With PBEsol, we obtain for a sheet of VTaAs2Br2 (-0.5% in-plane biaxial strain) (remark: doubtful) a WF of 3.93 eV.
With r²SCAN+D4, we obtain for Ga3AlP2As2 in Cm (under uniaxial strain of +1.5% in the [001] direction) an energy relative to the unstrained structure of 1.984 meV atom⁻¹ and a uniaxial stress (tension positive) of 1.994 GPa.
With PBE+D3, we obtain for CdHgSe2 in P3m1 a volume of 29.3 Å^3/atom.
Calculations on Cu4OS in P-43m (-2% uniaxial strain along [111]) with HSE06 yield a theoretical Eg^dir of 2.389 eV.